{"compound": "cubic YZn (110)/rhombohedral KLaTe2 (10-14)", "method": "r2SCAN+rVV10", "shortest distance across the interface [Å]": 3.06, "potential step due to the interface dipole [eV]": 0.527}
{"compound": "face-centered cubic Al (100)/orthorhombic perovskite BaTiO3 (100)", "method": "r2SCAN+rVV10", "shortest distance across the interface [Å]": 1.87, "potential step due to the interface dipole [eV]": 0.00648}
{"compound": "C49 HfGe2 (021)/rhombohedral NaTmS2 (10-14)", "method": "r2SCAN+rVV10", "shortest distance across the interface [Å]": 2.61, "potential step due to the interface dipole [eV]": 0.711}
{"compound": "R-3c LaAlO3(01-12) on I-42m Cu2CdSnS4(001)", "method": "r2SCAN+rVV10", "shortest distance across the interface [Å]": 1.88}
{"compound": "cubic YMg (110)/orthorhombic YAlO3 (001)", "method": "r2SCAN+rVV10", "shortest distance across the interface [Å]": 2.14, "potential step due to the interface dipole [eV]": 0.841}
{"compound": "cubic YSe (100)/rhombohedral MgCN2 (01-12)", "method": "r2SCAN+rVV10", "shortest distance across the interface [Å]": 2.54, "potential step due to the interface dipole [eV]": 0.441}
{"compound": "cubic LaZn (100)/rhombohedral BaTiF6 (10-10)", "method": "r2SCAN+rVV10", "shortest distance across the interface [Å]": 2.39, "potential step due to the interface dipole [eV]": -1.37}
{"compound": "orthorhombic V6Si5 (010)/orthorhombic Ca2Ge (001)", "method": "r2SCAN+rVV10", "shortest distance across the interface [Å]": 2.48, "potential step due to the interface dipole [eV]": 2.08}
{"compound": "face-centered cubic Au (110)/cubic AlAs (110)", "method": "r2SCAN+rVV10", "shortest distance across the interface [Å]": 2.48, "potential step due to the interface dipole [eV]": 0.248}
{"compound": "fcc Ni (100)/monoclinic HfZrO4 (001) [ferroelectric hafnia (100)]", "method": "r2SCAN+rVV10", "shortest distance across the interface [Å]": 1.95, "potential step due to the interface dipole [eV]": 0.577}
{"compound": "tetragonal FePt (001)/rhombohedral CuGaO2 (01-12)", "method": "r2SCAN+rVV10", "shortest distance across the interface [Å]": 1.99, "potential step due to the interface dipole [eV]": -0.0267}
{"compound": "monoclinic MoO2 (10-1)/monoclinic NiWO4 (120)", "method": "r2SCAN+rVV10", "shortest distance across the interface [Å]": 1.97, "potential step due to the interface dipole [eV]": 0.711}
{"compound": "P-6m2 MoP(0001) on Cmcm KCuO2(110)", "method": "r2SCAN+rVV10", "shortest distance across the interface [Å]": 2.08, "potential step due to the interface dipole [eV]": 1.60}
{"compound": "tetragonal YSi2 (001)/α-CaF2 (111)", "method": "r2SCAN+rVV10", "shortest distance across the interface [Å]": 2.27, "potential step due to the interface dipole [eV]": 1.10}
{"compound": "hexagonal C (0001)/rhombohedral Al2O3 (0001)", "method": "r2SCAN+rVV10", "shortest distance across the interface [Å]": 2.84, "potential step due to the interface dipole [eV]": -0.858}
{"compound": "P21/c Pd7Se2(001) on P63mc ZnO(11-20)", "method": "r2SCAN+rVV10", "shortest distance across the interface [Å]": 2.08, "potential step due to the interface dipole [eV]": -0.260}
{"compound": "cubic Sc3InN (100)/stannite-type Cu2CdSnTe4 (001)", "method": "r2SCAN+rVV10", "shortest distance across the interface [Å]": 2.06, "potential step due to the interface dipole [eV]": -1.48}
{"compound": "hexagonal Mo2GaC (0001)/tetragonal Ga2AsP (112) [zincblende (110)]", "method": "r2SCAN+rVV10", "shortest distance across the interface [Å]": 2.39, "potential step due to the interface dipole [eV]": 0.507}
{"compound": "Fm-3m NiSi2(111) on I-42d MgSiAs2(110)", "method": "r2SCAN+rVV10", "shortest distance across the interface [Å]": 2.33, "potential step due to the interface dipole [eV]": 0.413}
{"compound": "body-centered cubic Nb (110)/hexagonal Al5C3N (0001)", "method": "r2SCAN+rVV10", "shortest distance across the interface [Å]": 2.40, "potential step due to the interface dipole [eV]": 1.40}
{"compound": "face-centered cubic Au (111)/cubic CdSe (111)A, coincidence cell 4", "method": "r2SCAN+rVV10", "shortest distance across the interface [Å]": 2.49, "potential step due to the interface dipole [eV]": -0.0172}
{"compound": "tetragonal Pt2Si (101)/SiO2 (001) [P41212], coincidence cell 3", "method": "r2SCAN+rVV10", "shortest distance across the interface [Å]": 1.62}
{"compound": "cubic ScPd3 (110)/tetragonal AlInP2 (100) [zincblende (110)], coincidence cell 4", "method": "r2SCAN+rVV10", "shortest distance across the interface [Å]": 2.31, "potential step due to the interface dipole [eV]": -0.479}
{"compound": "P213 CoSi(110) on P21/c As2Se3(010)", "method": "r2SCAN+rVV10", "shortest distance across the interface [Å]": 2.28, "potential step due to the interface dipole [eV]": -0.207}
{"compound": "bct In (110)/cubic ZnS (100)", "method": "r2SCAN+rVV10", "shortest distance across the interface [Å]": 2.60, "potential step due to the interface dipole [eV]": -0.101}
{"compound": "Fm-3m Cu(111) on P2/c GdTaO4(010)", "method": "r2SCAN+rVV10", "shortest distance across the interface [Å]": 2.09, "potential step due to the interface dipole [eV]": 0.974}
{"compound": "cubic ZrIr3 (100)/B1 MgO (100)", "method": "r2SCAN+rVV10", "shortest distance across the interface [Å]": 2.35, "potential step due to the interface dipole [eV]": 1.97}
{"compound": "bct In (001)/tetragonal NiSi3P4 (100)", "method": "r2SCAN+rVV10", "shortest distance across the interface [Å]": 2.58, "potential step due to the interface dipole [eV]": -0.888}
{"compound": "Mn5Si3-type Ti5Si3 (10-10)/tetragonal Ba2OTe (001)", "method": "r2SCAN+rVV10", "shortest distance across the interface [Å]": 2.85, "potential step due to the interface dipole [eV]": 1.72}
{"compound": "hexagonal Ru (10-10)/wolframite-type ZnWO4 (010)", "method": "r2SCAN+rVV10", "shortest distance across the interface [Å]": 2.07, "potential step due to the interface dipole [eV]": 0.411}
{"compound": "tetragonal Ta2Si (101)/orthorhombic Sr2SnS4 (010)", "method": "r2SCAN+rVV10", "shortest distance across the interface [Å]": 2.22, "potential step due to the interface dipole [eV]": 1.12}
{"compound": "hexagonal Nb4AlC3 (0001)/rhombohedral Bi2Se3 (0001)", "method": "r2SCAN+rVV10", "shortest distance across the interface [Å]": 2.61, "potential step due to the interface dipole [eV]": -0.657}